First-principles data

Crystal & Space group & System & Functional & Remark & Result \\
\hline
methylated amorphous SiO2 (a model of SiOCH), with 2.8 Si-CH3 and 1.4 OH per nm² & - & HfCl4 adsorbed on a full inhibitor layer of (dimethylamino)trimethylsilane (bound by SiMe3(NMe2) + H* → SiC3H9* + C2H7N; 0.7 per nm²), 1.45 nm² cell, gas at 10 Pa & transition-state theory on r²SCAN+rVV10 & not checked against measurements; one patch of a glass that a learned potential made; the slab may have a lower form; with estimated vibrations & log10 θeq of the intact molecule at 250 °C, neglecting reactions -9.1 \\
alpha-alumina & R3̄c, #167 & vacancy-vacancy pair (Vac_O–Vac_O), charge +1, spin 1/2, about Ci symmetry, nucleus: Al with 4 O at 1.85 to 1.97 Å, 3.27 Å from the atom with the most spin, mean of 2 alike & DD-PBE0 on HSE06 geometries & - & quadrupole coupling constant CQ(²⁷Al) 8.59 MHz; Voronoi spin population of the atom 0.095 electrons \\